At the HSE06 (relaxed in HSE06) level, a single F-for-O substitution in an amorphous oxide with cation composition In:Ga:Zn = 4:1:1 (at an O site originally bonded to In at 2.12 Å, In at 2.15 Å, In at 2.17 Å, In at 2.20 Å, Fermi level at the conduction band minimum, against ½F2 and ½O2) (remark: a learned potential made the glass; not checked against measurements; one site in one model; includes a lasting rearrangement of the glass) shows an E^f (q = -1) of 1.07 eV.
At the rev-vdW-DF2 level, CH2CHCHCH_ads on ruthenium (0001) (remark: this method missed its lab check) shows a formation energy relative to CH4(g) and H2(g) of 2.58 eV.
At the optB88-vdW//rev-vdW-DF2 level, CH2OH on N-terminated ε-TaN(10-11) (remark: the same calculation in rev-vdW-DF2 missed its lab check) shows an E_f [CH4(g)/H2O(g)/H2(g) reference] of -0.05 eV.
According to RPBE//rev-vdW-DF2, CCHCH2CCCHCHC_ads on iridium (111) (remark: the same calculation in rev-vdW-DF2 missed its lab check) has a formation energy relative to CH4(g) and H2(g) of 9.95 eV.
According to r2SCAN+rVV10//rev-vdW-DF2, Al(N(CH3)2)(iPr-amd) adsorbed on Al/Ni-terminated NiAl(110) (iPr-amd: N,N'-diisopropylacetamidinate) (remark: the same calculation in rev-vdW-DF2 missed its lab check) has a formation energy w.r.t. Al(s) + CH4(g) + NH3(g) + H2(g) of 5.97 eV.
According to HISS, an interstitial O2 molecule in amorphous In-Ga-Zn oxide (In:Ga:Zn = 3:1:2) (at a site beside a void where it rests at charge 0 as a triplet O2 molecule, with O bonded to no metal, and O bonded to no metal, Fermi level at the conduction band minimum, against O2 gas) (remark: a learned potential made the glass; not checked against measurements, and a related check on crystals missed; without dispersion; one site in one model; includes a lasting rearrangement of the glass) has an E^f (q = -2) of -1.35 eV.
At the HSE06 (relaxed in HSE06) level, F on O's site in amorphous In-Ga-Zn oxide (In:Ga:Zn = 1:3:2) (at an O site originally bonded to Ga at 1.86 Å, Ga at 1.89 Å, In at 2.19 Å, Fermi level at the conduction band minimum, against ½F2 and ½O2) (remark: a learned potential made the glass; not checked against measurements; one site in one model; includes a lasting rearrangement of the glass) shows an E^f (q = -1) of 0.25 eV.
According to r2SCAN+rVV10//rev-vdW-DF2, MoCl2 on Cl/Mo(110) at an Cl precoverage of 7.1 atoms/nm² (1.12 nm² cell) (remark: the same calculation in rev-vdW-DF2 missed its lab check on clean surfaces; the layer rearranges into a higher form than its reference, and a lower one may exist) has a formation energy, ΔE_form, using solid Mo, HCl gas and H2 gas as references of -1.27 eV and a change in adsorption energy relative to the clean surface (positive = weaker binding) of 1.82 eV.